Computed values

Task: estimate the HSE06 result for a vacant O site (Va_O) in yttrium scandate (No. 73) (site (0.12, 0.11, 0.16), multiplicity 16, Wyckoff letter f) (remark: further charges may be stable).
Answer: double donor level (2+/+) above Ev 3.35 eV, double donor level (2+/+) below Ec 2.29 eV, donor level (+/0) above Ev 4.22 eV, donor level (+/0) below Ec 1.41 eV, acceptor level (0/-) above Ev 5.23 eV and acceptor level (0/-) below Ec 0.41 eV

Q: What does r2SCAN give for the (011) surface of K4P2S6·4H2O (P21/c) (ending in H over O)?
A: The perpendicular relaxation of the outermost hydrogen atoms away from the slab's central plane is -0.47 angstrom.

Task: estimate the HSE06 result for an Al–vacancy defect pair (Al_Zn–Va_Zn) in zinc-blende ZnS.
Answer: binding energy for Al_Zn (q = +1) + Va_Zn (q = -2) -> (Al_Zn-Va_Zn) (q = -1) (energy released on pairing) 0.98 eV

Q: What does r2SCAN give for the cubic Laves phase Rh2Y (110) surface (outermost layer a half-occupied layer of Rh, subsurface YRh)?
A: The E_surf is 1.9 J/m².

Q: What does r2SCAN with HSE06 band edges give for Y-site Dy (Dy_Y) in Y6TeO12 (No. 148) (in the growth environment that most promotes this defect) (remark: further charges may be stable)?
A: The defect formation energy of the 0 charge state for EF at the valence band edge is 0.07 eV.

Task: estimate the r2SCAN+U result for the Mn2BaF6 (10-10) surface (No. 162) (outermost layer 2 F, subsurface Mn).
Answer: theoretical surface bandgap Eg 3.42 eV

Q: What does HSE06 give for the H interstitial (H_i) in Al3GaSb4 (No. 215)?
A: The transition level (+/-) above Ev is 0.68 eV and the transition level (+/-) below Ec is 0.44 eV.

Task: estimate the r2SCAN with HSE06 band edges result for the H interstitial (H_i) in silica (No. 122).
Answer: zero-phonon energy for hole capture at a centre of charge 0 4.87 eV and relaxation energy E_rel (hole capture, initial charge 0) 4.83 eV

Q: What does r2SCAN+rVV10 give for the ScSbS3 (001) surface (No. 11) (outermost layer 2 S, subsurface Sb, from the bulk band edges)?
A: The conduction band minimum below the vacuum level is 4.8 eV.

Task: estimate the r2SCAN result for the CuBa2O3 (001) surface (No. 71) (outermost layer BaO, subsurface CuO, from the bulk band edges).
Answer: ionization potential 2.0 eV

Q: What does r2SCAN give for the TlPdEr (10-10) surface (No. 189) (outermost layer TlPdEr, subsurface Tl and, on the other side, outermost layer Tl, subsurface Pd)?
A: The average surface formation energy is 1.21 J/m² and the mean direction-averaged surface stress (tensile positive) is 1.2 N/m.

Q: What does r2SCAN+rVV10 with HSE06 band edges give for Se-site N (N_Se) in Cd2MgSe2S (No. 36) (in the growth environment that most promotes this defect) (remark: further charges may be stable)?
A: The defect formation energy of the 0 charge state for EF at the valence band edge is 3.40 eV and the defect formation energy of the -1 charge state for EF at the valence band edge is 4.02 eV.

Task: estimate the r2SCAN with HSE06 band edges result for P-site C (C_P) in chalcopyrite SnMgP2 (in the growth environment that most promotes this defect) (remark: further charges may be stable).
Answer: defect formation energy of the +2 charge state for EF at the valence band edge 3.96 eV, defect formation energy of the 0 charge state for EF at the valence band edge 3.46 eV and defect formation energy of the -1 charge state for EF at the valence band edge 3.80 eV

Q: What does HSE06 give for Ge-site Al (Al_Ge) in BeGeAs2 (No. 122)?
A: The acceptor level (0/-) above Ev is 0.04 eV and the acceptor level (0/-) below Ec is 1.26 eV.

Task: estimate the r2SCAN result for the AlVMn2 (110) surface (No. 225) (outermost layer AlVMn2, subsurface AlVMn2).
Answer: sphere-integrated magnetic moment of the topmost manganese atoms 3.71 μ_B and sphere-integrated magnetic moment of the topmost vanadium atoms 2.19 μ_B

Task: estimate the r2SCAN with HSE06 band edges result for Cu vacancy in NaCuZrS3 (Cmcm) (in the growth that favours it most).
Answer: midgap formation energy 0.35 eV